First-principles data

Formula  Case  Functional  Remark  Result
SiO2 on Si(001) under 1.5% biaxial tension  Si atom (bonded to 3 O at 1.64 to 1.65 Å and 1 Si at 2.42 Å; 1.5 Å from the defect's centre; 1.3 Å into the amorphous SiO2 from the interface) at an O vacancy (charge 0; 2.6 Å into the amorphous SiO2 from the interface) in a stack  HSE06 ΔSCF  atoms' shifts narrowly missed their lab check; one small model of the interface; the frozen core made Si's shifts 12% too large in test molecules; includes this model's interface dipole  Si 2p CLS vs. the average BE inside defect-free Si 3.12 eV
diamond cubic silicon  substitutional N next to interstitial N, charge 0, atom: Si with 4 Si at 2.32 to 2.36 Å, 3.2 Å from the defect  HSE06 ΔSCF on r²SCAN geometries  such values missed their lab check; one k-point can split like atoms by about 0.3 eV; the frozen core may make Si's shifts 10 to 20% too large  ΔBE(Si 2p) vs. defect-free bulk -0.17 eV
4H-SiC with a nitrided SiO2 dielectric on its polar faces  Si atom (bonded to 4 O at 1.62 to 1.63 Å; 5.5 Å into the amorphous SiO2 from the interface at the C face (000-1) of 4H-SiC) in a stack  PBEsol ΔSCF on HSE06 geometries  atoms' shifts narrowly missed their lab check; one small model of the interface; the frozen core made Si's shifts 12% too large in test molecules; includes this model's interface dipole  Si 2p core-level shift with respect to the mean binding energy in the 4H-SiC interior 2.56 eV; initial-state component of the Si 2p BE shift (vs. mean BE inside the 4H-SiC) 0.98 eV; screening contribution to the Si 2p binding energy shift relative to the average in the 4H-SiC interior 1.58 eV